First-principles data

- rutile TiO2 (P42/mnm), vacancy of Ti, charge -1, spin 1/2, about C1 symmetry, nucleus: Ti with 6 O at 1.80 to 2.37 Å, 3.23 Å from the atom with the most spin: HSE06 (remark: this charge is never the stable one; the state is in doubt) ⁴⁷Ti principal hyperfine coupling constant (smallest in magnitude) -0.46 MHz, principal titanium-47 hyperfine parameter of intermediate magnitude 0.60 MHz, ⁴⁷Ti hyperfine matrix eigenvalue with the largest absolute value 0.71 MHz, core-polarization contribution to the ⁴⁷Ti isotropic hyperfine coupling -0.08 MHz
- baddeleyite-type hafnium dioxide, Tiᵢ center, charge -1, spin 1/2, about C1 symmetry, nucleus: Ti with 6 O at 2.05 to 2.64 Å and 3 Hf at 2.51 to 2.79 Å, part of the defect and with the most spin: HSE06 (remark: transition-metal guests' couplings missed their lab check; much of the isotropic part may be the PAW potential's error; the orbital term is left out, and may be large) ⁴⁷Ti principal hyperfine coupling constant (smallest in magnitude) -1.12 MHz, principal titanium-47 hyperfine parameter of intermediate magnitude -10.5 MHz, ⁴⁷Ti hyperfine matrix eigenvalue with the largest absolute value -37.5 MHz, core-polarization contribution to the ⁴⁷Ti isotropic hyperfine coupling 20.9 MHz
- 4H-carborundum, Tiᵢ center, 4H polytype, charge +3, spin 1/2, about Cs symmetry, nucleus: Ti with 6 C at 1.96 to 2.42 Å and 6 Si at 2.23 to 2.54 Å, part of the defect and with the most spin: HSE06 (remark: transition-metal guests' couplings missed their lab check; much of the isotropic part may be the PAW potential's error; the orbital term is left out, and may be large) ⁴⁷Ti principal hyperfine coupling constant (smallest in magnitude) 9.61 MHz, principal titanium-47 hyperfine parameter of intermediate magnitude 20.1 MHz, ⁴⁷Ti hyperfine matrix eigenvalue with the largest absolute value 45.3 MHz, core-polarization contribution to the ⁴⁷Ti isotropic hyperfine coupling 39.4 MHz